First-principles data

formula, space group, functional, magnetization M [μB/atom]
BaF, Fddd, r²SCAN, 0.00